compound  space group  system  method  remark  result
cubic diamond (C)  -  substitutional palladium, charge +1, spin 1/2, about C3v symmetry, nucleus: C with 3 C at 1.48 to 1.51 Å and 1 Pd at 1.85 Å, 3.11 Å from the atom with the most spin, mean of 3 alike  r2SCAN on HSE06 geometries  in a test radical the isotropic part was over 25% off the all-electron value  isotropic ¹³C hyperfine coupling a 4.88 MHz; axial ¹³C hyperfine coupling b (A∥ = a + 2b) 3.70 MHz
4H-SiC  P6₃mc  titanium dopant on a silicon site next to the carbon self-interstitial, 4H polytype, charge +1, spin 1/2, on the quasi-cubic site of Si, about Cs symmetry, nucleus: C with 3 Si at 1.84 to 1.86 Å and 1 Ti at 2.02 Å, 2.89 Å from the atom with the most spin  DD-PBE0 on HSE06 geometries  this charge is never the stable one  isotropic ¹³C hyperfine coupling a 3.98 MHz; axial ¹³C hyperfine coupling b (A∥ = a + 2b) 5.71 MHz; net spin on the atom (in its Voronoi cell) 0.052 electrons